Computed values

| Crystal | System | Functional | Remark | E_f(q = +6, EF = E_VBM) [eV] |
|---|---|---|---|---|
| zircon-type ZrSiO4 | Se(O), each chemical potential set to the energy per atom of the pure element | HSE06 | an unsure finite-size correction; not checked against measurements | -3.90 |